compound; case; method; remark; total energy relative to the ferroelectric orthorhombic (Pca2_1) film [meV per formula unit]
polar orthorhombic HfO2 (space group 29) with cation-site Gd at 6.25% and compensating O vacancies on 1.56% of the O sublattice; +1% biaxial strain relative to the polar phase's (111) plane, lowest-energy orientation for this phase, one Hf30Gd2O63 SQS cell; LDA; not checked against measurements; 0.0